fluorinated monoclinic HfO2(-111), with 18.3 F per nm², P atom (bonded to 3 H, and to Hf of the surface) of intact adsorbed PH3, coverage 0.76 per nm² / r2SCAN on r2SCAN+rVV10 geometries (remark: the surface is metastable, as it has a lower form; a bond of the surface opens) / atoms-in-molecules (AIM) charge on P in the ground state: 1.49 e / net Bader charge of the core-ionized phosphorus atom, core-hole charge included: 0.33 e / gain in QTAIM electron population of the adsorbate due to the core hole (exaggerates the charge transfer): 0.19
hexagonal WC (tungsten carbide) [#187], P diffusing interstitially, at rest P takes a site of C and pushes that atom out, at the highest saddle for diffusion in three dimensions, P next to 2 C and 3 W, host W displaced off the lattice sites / r2SCAN / Bader charge on P: 0.94 e / Bader atomic volume of phosphorus: 8.8 Å³